We ran r²SCAN on LaIr3AuB (space group P6/mmm) and found that its interband ε2 (0.5 eV) is 75, its interband ε2 (0.75 eV) is 45, its interband ε2 (1 eV) is 36, its interband ε2 (1.25 eV) is 34, its interband ε2 (1.5 eV) is 31 and its interband ε2 (2 eV) is 14.
We ran r²SCAN on the Ta-Nb compound Ta5Nb (space group Cmmm) and found that its electrons per atom (filled shells, Ta 5d) is 4.0, its band centre from the Fermi level (filled shells, Ta 5d) is -1.70 eV, its electrons per atom (filled shells, Nb 4d) is 4.3 and its band centre from the Fermi level (filled shells, Nb 4d) is -1.68 eV.
We ran r²SCAN on the Y-Sc-Mg compound YSc2Mg9 (space group R-3m) and found that its electrons per atom (filled shells, Y 4d) is 2.5, its band centre from the Fermi level (filled shells, Y 4d) is -1.18 eV, its electrons per atom (filled shells, Sc 3d) is 2.0 and its band centre from the Fermi level (filled shells, Sc 3d) is -0.80 eV.
We ran r²SCAN on BaCu7Zn5 (space group Imm2) and found that its states at the Fermi level is 0.41 per eV per atom.